| compound | symmetry | system | method | calculated E_g [eV] | experimental value |
|---|---|---|---|---|---|
| alpha-quartz O2Si (0001) surface | P3221, #154 | 9.2 Å thick layer | HSEsol | 5.18 | bulk O2Si (quartz, P3121): band gap 9.0 eV (approximate) |